Computed values

[rSCAN] monoclinic NbCrB8 (niobium chromium boride) (C2/m) (remark: doubtful: it includes the strain energy of another functional's geometry): formation energy = -0.12 eV per atom
[r2SCAN+SOC] hexagonal Mg2RhSi (magnesium rhodium silicide) (P63/mmc) (remark: doubtful: it includes the strain energy of another functional's geometry): formation energy = -0.58 eV per atom
[GGA-PBEsol] CuGaSn (R-3m): formation energy = -0.05 eV per atom
[r2SCAN meta-GGA] CaNi4Si2 (I4/mcm): formation energy = -0.52 eV per atom
[SOGGA] hexagonal intermetallic LaRu (P63/mmc) (remark: doubtful: it includes the strain energy of another functional's geometry): formation energy = -0.02 eV per atom
[HSE06 hybrid DFT] tetragonal intermetallic MgZrPd2 (P4/mmm) (remark: doubtful: it includes the strain energy of another functional's geometry): formation energy = -0.79 eV per atom
[GGA-PBEsol] tetragonal Ba4RbCs3As2Sb2 (I4mm): formation energy = -0.75 eV per atom
[DFT-LDA] monoclinic intermetallic Ru4Ni3 (C2/m) (remark: doubtful: it includes the strain energy of another functional's geometry): formation energy = 0.10 eV per atom
[r2SCAN meta-GGA] orthorhombic intermetallic Fe6CoNi5Pt2 (Amm2): formation energy = -0.10 eV per atom
[r2SCAN+rVV10] rhombohedral Hf3S5Te (R3) (remark: doubtful: it includes the strain energy of another functional's geometry): formation energy = -1.72 eV per atom
[HSE06 hybrid DFT] tetragonal Hf2IrSi2 (hafnium iridium silicide) (P4/mbm) (remark: doubtful: it includes the strain energy of another functional's geometry): formation energy = -1.13 eV per atom
[HSE06 hybrid DFT] monoclinic CdMgTeS (Cm) (remark: doubtful: it includes the strain energy of another functional's geometry): formation energy = -0.93 eV per atom